DFT results

At the MACE-MPA-0 (machine-learned potential) level, Cl substituting for O (next to 1 Ru) in layered perovskite Sr2RuO4 in I4/mmm (1 in 20) shows a ΔE_sub of 1.50 eV.

According to PBEsol, Sb at the As position in As2CaRu2 in I4/mmm (1 in every 10 substituted) has a ΔE_sub of 0.84 eV.

According to PBEsol, Au at the Cu position in CuMg5O6 in C2/m (1 in every 4 substituted) has a ΔE_sub of 2.38 eV.

At the MACE-MPA-0+D3(BJ) (machine-learned potential) level, P at the S position (6-fold site) in Au2KRbS2 in Amm2 (1 in every 8 substituted) shows a ΔE_sub of 1.62 eV.

At the r2SCAN level, Cu at the Zn position (site 2 of 2) in BeS5Zn4 in I-4m2 (1 in every 20 substituted) shows a ΔE_sub of 1.94 eV.

According to HSE06, Zr at the Hf position (next to 6 N) in CHf2N2V in P3m1 (1 in every 8 substituted) (remark: doubtful: it includes the strain energy of another functional's geometry) has a ΔE_sub of -0.10 eV.

At the r2SCAN+rVV10 level, Sn substituting for Sc in a sheet of ScPS4 (1 in 6) (remark: doubtful: it includes the strain energy of another functional's geometry) shows a ΔE_sub of 4.96 eV.

At the LDA level, P substituting for Te (next to 6 Sn) in PbSnSeTe in R-3m (1 in 8) (remark: doubtful: it includes the strain energy of another functional's geometry) shows a ΔE_sub of 1.20 eV.

According to OFR2, Be substituting for Ni in Ni in Fm-3m (1 in 27) (remark: doubtful: it includes the strain energy of another functional's geometry) has a ΔE_sub of -0.68 eV.

At the r2SCAN level, In at the Ti position in AlB2-type titanium diboride (1 in every 8 substituted) shows a ΔE_sub of 6.87 eV.

According to HSE06, Al substituting for Pt (next to 6 Se) in a sheet of Pt2SSe3 (1 in 12) (remark: doubtful: it includes the strain energy of another functional's geometry) has a ΔE_sub of -0.22 eV.

According to r2SCAN, Ru at the Ir position (9-fold site) in Ir5Sn7 in I4mm (1 in every 15 substituted) has a ΔE_sub of 0.36 eV.

At the HSE06 level, Nb substituting for Ti in NiTi in Pnma (1 in 16) (remark: doubtful: it includes the strain energy of another functional's geometry) shows a ΔE_sub of 0.76 eV.

At the MACE-MPA-0 (machine-learned potential) level, Pt at the Ni position (4-fold site) in Ga4IrNi3Y2 in C222 (1 in every 9 substituted) shows a ΔE_sub of -1.00 eV.

According to PBEsol, Mg at the P position (site 2 of 5) in beryllium diphosphide in C2/c (1 in every 32 substituted) (remark: doubtful) has a ΔE_sub of 2.50 eV.

According to LDA, Pb at the Sn position in F6GaSnTl in P3 (1 in every 6 substituted) (remark: doubtful: it includes the strain energy of another functional's geometry) has a ΔE_sub of -0.38 eV.

According to r2SCAN, Au substituting for Cu (site 2 of 3) in MoCu5 in P4/mmm (1 in 45) has a ΔE_sub of -0.01 eV.

According to HSE06, Ni at the Cr position in C3CrMoW in P-6 (1 in every 6 substituted) has a ΔE_sub of 2.27 eV.

At the r2SCAN level, Cl at the S position in CsS2Yb in P63/mmc (1 in every 16 substituted) (remark: doubtful) shows a ΔE_sub of -1.95 eV.

At the HSE06 level, S substituting for As in Cs3As in P63cm (1 in 6) (remark: doubtful: it includes the strain energy of another functional's geometry) shows a ΔE_sub of -1.22 eV.

At the PBEsol level, Co substituting for Cu in MoCuAl4 in P4/mmm (1 in 4) shows a ΔE_sub of -0.17 eV.

At the HSE06 level, Nb at the Sc position in Cu3Au-type Ir3Sc (1 in every 8 substituted) shows a ΔE_sub of -0.51 eV.

According to AM05, Rh at the Si position in α-iron disilicide (1 in every 16 substituted) (remark: doubtful: it includes the strain energy of another functional's geometry) has a ΔE_sub of 0.60 eV.

According to HSE06, B at the C position in CHf2Zn in P63/mmc (1 in every 8 substituted) (remark: doubtful: it includes the strain energy of another functional's geometry) has a ΔE_sub of 1.36 eV.

According to PET-OMat-S (machine-learned potential), Ga at the In position (8-fold site) in In3La3Zn8 in C2/m (1 in every 6 substituted) has a ΔE_sub of -0.10 eV.

According to r2SCAN-L, Zr substituting for Ti (13-fold site) in Ti6FeIn2 in P-62m (1 in 18) (remark: doubtful: it includes the strain energy of another functional's geometry) has a ΔE_sub of -0.01 eV.

At the PBEsol level, Be at the Cu position in AuCu I (1 in every 16 substituted) shows a ΔE_sub of -0.09 eV.

At the mBEEF level, Hf substituting for Zr (next to 6 Au and 4 Pt) in Zr2PtAu3 in P4mm (1 in 8) (remark: doubtful: it includes the strain energy of another functional's geometry) shows a ΔE_sub of 0.03 eV.

At the HSE06 level, C at the O position (site 1 of 2) in magnesium orthosilicate in P-3m1 (1 in every 24 substituted) (remark: doubtful: it includes the strain energy of another functional's geometry) shows a ΔE_sub of 9.22 eV.

At the r2SCAN+SOC level, Cu at the Ag position (next to 3 Ga and 6 Sc) in AgGaSc in P31m (1 in every 9 substituted) (remark: doubtful: it includes the strain energy of another functional's geometry) shows a ΔE_sub of -0.22 eV.

At the PBEsol level, Ga substituting for Si (site 1 of 7) in SnSi13 in Imm2 (1 in 26) shows a ΔE_sub of 0.55 eV.

At the PBEsol level, Au at the Ge position (next to 3 Se and 3 Te) in Ge2SeSn2Te3 in R3m (1 in every 8 substituted) shows a ΔE_sub of 0.63 eV.